Simulation summary

BaCa₂F₆ in P-3m1, +1.6% biaxial strain in the (0001) plane / DFT-PBEsol / E_strained − E_unstrained 2.083 meV per atom / average of the two in-plane principal stresses (tension taken as positive) 1.675 GPa
Rb₂Ni₃PbF₁₂ in R-3m / DFT-r2SCAN / magnetic moment 0.11 μB/atom
NbTi₂C₂Si in P-6m2 / PET-OMat-S (machine-learned potential) (remark: without LO-TO splitting) / ω_max(Γ) 659 cm^-1
HgZnSe₂ in P3m1, at 1.5 GPa / Stillinger-Weber (force field) / V/N 24.7 A^3/atom
NaSn₂ in I4/mmm, on the lattice of NaIn2 / PW91 (remark: without LO-TO splitting) / ω_max(Γ) 126 cm^-1
Sr₂HfRuO₆ in I4/m / DFT-HSE06 / maximum site-projected spin moment 1.560 Bohr magnetons
Ag₂MnSiO₄ in Pmn2₁ / PBE+U / magnetic moment 0.62 μB/atom
MgZnO₂ in Pmn2₁, +2% biaxial strain in the (001) plane / DFT-PBEsol / longest Zn bond length in the first coordination shell 2.004 Å / perpendicular strain ε_⊥ along the (001) normal -2.462 %